Q: What does r²SCAN+rVV10 give for Ca3W2O7 (space group I4/mmm) (remark: doubtful: it includes the strain energy of another functional's geometry)?
A: The formation energy per atom is -2.6 eV atom⁻¹.

Task: estimate the HSE06 result for ZrSi2 (space group P6_222).
Answer: formation energy per atom -0.6 eV atom⁻¹
In experiments on ZrSi2 (Cmcm), the formation enthalpy is -162 kJ/mol.

Q: What does HSE06 give for Na2CaGe (space group Fm-3m)?
A: The formation energy per atom is -0.1 eV atom⁻¹.

Task: estimate the PBEsol result for Cd3Pb3Se2Te4 (space group Cm).
Answer: formation energy per atom -0.3 eV atom⁻¹

Q: What does SevenNet-0 (machine-learned potential) give for CaPdNi (space group Imma)?
A: The formation energy per atom is -0.4 eV atom⁻¹.

Q: What does r²SCAN+D3(BJ) give for TiTa2SnS8 (space group P2/m)?
A: The formation energy per atom is -1.1 eV atom⁻¹.

Q: What does PBEsol give for PbZn2O3 (space group Immm)?
A: The formation energy per atom is -1.2 eV atom⁻¹.

Task: estimate the r²SCAN result for PdNiCuSb (space group Pmmm).
Answer: formation energy per atom -0.1 eV atom⁻¹

Q: What does SCAN+rVV10 give for TaCoNi (space group Cmcm)?
A: The formation energy per atom is -0.2 eV atom⁻¹.

Task: estimate the r²SCAN result for NaMnSi2O6 (space group C2/c) (FM).
Answer: formation energy per atom -2.7 eV atom⁻¹

Q: What does LDA give for ordered CoGa0.2Al0.8 (space group P4/mmm) (remark: doubtful: it includes the strain energy of another functional's geometry)?
A: The formation energy per atom is -0.6 eV atom⁻¹.

Task: estimate the rVV10 result for C6H12Cl2HgN4Se3 (space group P-1) (remark: doubtful: it relaxed to a cell whose proportions differ from the given one's by over 8%).
Answer: formation energy per atom -0.1 eV atom⁻¹

Q: What does PBEsol give for CaBi2SnO6 (space group P-6m2)?
A: The formation energy per atom is -1.6 eV atom⁻¹.

Q: What does WC give for Sc4Co2Cu (space group R-3m)?
A: The formation energy per atom is -0.2 eV atom⁻¹.

Q: What does rev-vdW-DF2 give for HfZrCu2Ga2 (space group P-6m2) (P-6m2 order with 75% unlike pairs) (remark: doubtful: it includes the strain energy of another functional's geometry)?
A: The formation energy per atom is -0.4 eV atom⁻¹.

Q: What does rVV10 give for Hf3Ta5N8 (space group Amm2) (remark: doubtful: it includes the strain energy of another functional's geometry)?
A: The formation energy per atom is -1.3 eV atom⁻¹.

Task: estimate the HSE06 result for AgPbSeF (space group P4/nmm) (remark: doubtful: it includes the strain energy of another functional's geometry).
Answer: formation energy per atom -1.1 eV atom⁻¹

Task: estimate the PBEsol result for ordered Sn0.5Si0.5C (space group Pmm2).
Answer: formation energy per atom 0.7 eV atom⁻¹

Task: estimate the PBEsol result for SrMg4Ag5 (space group P4/mmm).
Answer: formation energy per atom -0.2 eV atom⁻¹

Q: What does optB88-vdW give for LaOs2Zn2C (space group P4/mmm)?
A: The formation energy per atom is -0.2 eV atom⁻¹.

Task: estimate the r²SCAN result for FeCoPtMn5 (space group Pmm2) (remark: doubtful: it includes the strain energy of another functional's geometry).
Answer: formation energy per atom 0.2 eV atom⁻¹

Q: What does OFR2 give for Chevrel-phase Mo6AgSe8 (remark: doubtful: it includes the strain energy of another functional's geometry)?
A: The formation energy per atom is -0.5 eV atom⁻¹.

Task: estimate the LDA result for Cd5HgS3Te3 (space group Cm) (remark: doubtful: it includes the strain energy of another functional's geometry).
Answer: formation energy per atom -0.4 eV atom⁻¹

Task: estimate the r²SCAN+D3(BJ) result for C8H8OSe2 (space group P-1).
Answer: formation energy per atom -0.1 eV atom⁻¹